InGaZnO4 [P2/m], Si on Ga's site next to interstitial F, Ga and Zn ordered in rows, charge +1, spin 1/2, about C1 symmetry, nucleus: In with 6 O at 2.15 to 2.25 Å, 4.93 Å from the atom with the most spin; PBEsol on HSE06 geometries (remark: a lower, rearranged state exists; the isotropic part lacks core polarization); isotropic part of the ¹¹⁵In hyperfine interaction -9.57 MHz; axial component of the ¹¹⁵In hyperfine tensor, (A∥ − a_iso)/2 -0.22 MHz
bixbyite In2O3 [Ia-3, #206], substitutional Mg on the In site neighboring an In vacancy defect, charge -1, spin 1/2, on the In site with 6 O at a mean 2.18 Å and the In site with 6 O at a mean 2.19 Å, about C1 symmetry, nucleus: In with 6 O at 2.09 to 2.49 Å, 3.33 Å from the atom with the most spin; hybrid DFT (HSE06) (remark: the isotropic part lacks core polarization); isotropic part of the ¹¹⁵In hyperfine interaction -31.6 MHz; axial component of the ¹¹⁵In hyperfine tensor, (A∥ − a_iso)/2 1.07 MHz